monoclinic C2H12B2N2 (space group P21/c, No. 14) (at 2 GPa) was studied in HSE06+BSE, where its binding energy of the lowest zero-momentum exciton equals 1.254 eV, its photon energy of the first optically allowed exciton resonance equals 6.754 eV and its refractive index at λ = 589 nm from the Bethe–Salpeter equation equals 1.798.
B1 YP was studied in PET-MAD-S 1.6 (machine-learned potential), where its bulk modulus equals 81 GPa.